First-principles data

amorphous Si3N4 with 4.3 NH2 and 4.3 NH per nm², N atom (bonded to 2 C and Sn; one of 3 alike) of intact adsorbed Sn(NMe2)4, coverage 0.86 per nm²; r²SCAN on r²SCAN+rVV10 geometries (remark: one small patch, and a learned potential made the glass; the surface is metastable, as it has a lower form; partly dissociated, with a bond stretched by over 18%; a bond of the surface opens); ground-state QTAIM charge of N: -1.28 e; atoms-in-molecules (AIM) charge on N with the core vacancy present and its charge counted: -1.19 e; increase in the adsorbate's Bader electron population with the core hole (an overestimate of the charge transfer): 0.14; CLS_max − CLS_min for N 1s over like atoms (initial state): 0.20 eV
wurtzite AlN (P63mc), N on Al's site, charge 0; r²SCAN; avg. Bader charge (3 N sites, 2.9 Å from defect center): -2.39 e; QTAIM charge of a single N atom 3.1 Å away from the defect centre: -2.31 e; avg. Bader charge (2 Al sites, 3.1 Å from defect center): 2.39 e; avg. Bader charge (2 Al sites, 3.2 Å from defect center): 2.40 e; QTAIM charge of a single Al atom 3.9 Å away from the defect centre: 2.40 e; avg. Bader charge (2 Al sites, 4.0 Å from defect center): 2.40 e